Computed values

[r2SCAN+rVV10//rev-vdW-DF2] SiH3CH3* → CH3* + SiH3* step on Si-terminated C54 TiSi2(111) at an Ti pre-coverage of 17.6 nm⁻², 1.36 nm² surface supercell (remark: the same calculation in rev-vdW-DF2 missed its lab check on clean surfaces' barriers; the barrier may be far too high, as the path may not begin at the reactant's lowest pose; the program warned about an electronic state; the path may rise further; only an estimate, as no saddle converged; further bonds break past the saddle): transition-state energy referenced to the vapor-phase reactant = -0.54 eV
[RPBE//rev-vdW-DF2] reaction Rh(acac)(cod)* → Rh(CH3C(O)CHC(CH2)O)(cod)* + H* on Rh(211) precovered with 5.6 CH3 per nm², 1.78 nm² cell, acac: acetylacetonate, cod: 1,5-cyclooctadiene: transition-state energy referenced to the vapor-phase reactant = 4.21 eV